1. TiSi2 (titanium disilicide) [#63], free-standing 0.9 nm thick (010) film, 6 atomic layers, both faces Si-terminated and cut 1.99 Å above the next Ti layer: PBEsol on rescaled r2SCAN geometries density of states at the Fermi level 0.693 states/(eV atom)
2. amorphous In-Ga-Zn oxide (In:Ga:Zn = 4:2:3), Ga atom (bonded to 4 O; 3.46 Å from the defect) at an O vacancy (charge 0; the missing O was bonded to 1 In, 1 Ga and 1 Zn; nearest metals In at 1.4 Å, Zn at 1.9 Å, Zn at 2.7 Å, Ga at 3.1 Å and In at 3.4 Å): r²SCAN (remark: such values missed their lab check; a learned potential made the glass) quadrupole coupling C_Q of ⁷¹Ga 15.5 MHz, field-gradient asymmetry η 0.19
3. B in place of Ga paired with Sc in place of Ga at the 180° domain wall on (10-10) in wurtzite GaN, the zigzag inversion boundary IDB*, charge 0, defect at (0.333, 0.667, 0) and (-0.667, -0.333, 0) of the non-polar parent's cell, one defect per 99 Å² of wall: r2SCAN on r2SCAN+rVV10 geometries (remark: not checked against measurements) binding energy to the wall (positive if they attract) 0.263 eV, size of its energy difference between the two domains 0.000 eV
4. ZrO2 in the tetragonal P42/nmc phase with 6.25% germanium substitution on the cation sublattice, clamped to the polar phase's (111) plane at +3% biaxial strain, in its own lowest orientation, one quasi-random Zr30Ge2O64 cell: r2SCAN+rVV10 (remark: the tetragonal cell is distorted, and is tetragonal only on average) mean Born effective charge of Ge 3.91 e, mean Born effective charge of Zr 5.36 e, mean Born effective charge of O -2.63 e
5. w-aluminum nitride, molybdenum on the aluminum site, in its lowest form at each charge: r²SCAN (remark: the spin is unsure; not checked against measurements) transition level above valence band (0/-1) 3.78 eV, pressure coefficient of the transition level's height above the valence band (0/-1) 23 meV/GPa, pressure coefficient of the transition level's depth below the conduction band (0/-1) 19 meV/GPa
6. vacuum-separated Hf0.5Zr0.5O2 (100) slab containing 8 cation planes and constructed from the tetragonal structure (space group P42/nmc), indexed on a 3.6 × 3.6 × 5.2 Å cell, Hf and Zr in alternate planes, with 3 × (O replaced by 2 F) on each face per 37 Å² cell: one-shot HSE06 on r2SCAN+rVV10 orbitals and geometries (remark: not checked against measurements; it may have no barrier to the lower form; only metastable) surface energy (mean of both faces, relative to the crystal and free HF and H2O at 0 K) -0.8 J/m2, energy relative to the bulk monoclinic (P21/c) phase and free HF and H2O at 0 K -104.5 meV per cation
7. gaseous SeI3, name: selenium triiodide: ωB97M-V without VV10//ωB97X-D3(BJ) (remark: not checked against measurements) mean static electronic polarizability 24.2 Å³
8. rock-salt magnesium oxide, copper in an interstitial position, charge +1, no free-carrier scattering: HSE06 (partly with r2SCAN force constants) + T-matrix and Boltzmann transport (remark: the same calculation in r2SCAN missed its lab check on dopants that give free carriers; the defect's scattering is probably a little low; may not be converged in the phonon mesh; rough, as an atom is too loosely held to be harmonic) threshold defect concentration (lowering the lattice thermal conductivity at 300 K by 10%) 1.1e+19 cm⁻³, threshold defect concentration (lowering the lattice thermal conductivity at 300 K by 50%) 1.8e+20 cm⁻³
9. gaseous BH2(NEt2), name: (diethylamino)borane: ωB97M-V without VV10//ωB97X-D3(BJ) (remark: not checked against measurements) mean static electronic polarizability 11.3 Å³
10. (110) surface of molybdenum with a 2×1 superstructure of oxygen in threefold hollows at half-monolayer coverage, O atom (bonded to C; O-C 1.13 Å) of intact adsorbed Mo(CO)6, coverage 0.89 per nm²: RPBE ΔSCF on r2SCAN+rVV10 geometries (remark: not checked against measurements; at best metastable, as a reacted form is lower) core-level O 1s binding-energy shift (relative to O bonded to C in gaseous hexacarbonylmolybdenum, after adding the adsorbate-free surface's work function) -1.66 eV
11. cubic boron arsenide, tungsten on the boron site, charge -1, W relaxed off the site, like an interstitial beside a vacancy, no free-carrier scattering, 1e20 defects/cm³: HSE06 (partly with r2SCAN force constants) + T-matrix and Boltzmann transport (remark: the same calculation in r2SCAN missed its lab check on dopants that give free carriers; rough, as its electronic state depends on the k-points; rough, as it relaxed to another structure than r2SCAN's; that move may be an artifact of one k-point) lattice thermal conductivity at 200 K 99.2 W/(m K), lattice thermal conductivity at 400 K 60.3 W/(m K), lattice thermal conductivity at 600 K 47.7 W/(m K)
12. Co (cobalt) [#194], free-standing 0.43 nm thick (10-10) film, 4 atomic layers, both faces Co-terminated and cut 0.71 Å above the next layer: RPBE on rescaled PBEsol geometries (remark: not checked against measurements) excess energy over the bulk crystal (0 K) 0.636 eV/atom, excess energy per nominal surface area (0 K) 1.99 J/m²